{"formula": "clean Ru(0001)", "case": "surface Ru atom (bonded to 9 Ru, and to C of the adsorbate; level with the adsorbate-free surface's top heavy atom; one of 3 alike) beside the adsorbed product of the step NMe2* → NMe* + CH3* (earlier: NMe2 is adsorbed alone), coverage 0.99 per nm²", "xc": "r²SCAN+rVV10", "remark": "the product may have lower forms", "shortest bond length Ru-Ru [Å]": 2.58, "longest bond length Ru-Ru [Å]": 2.77, "bond length Ru-C (to the adsorbate) [Å]": 2.30}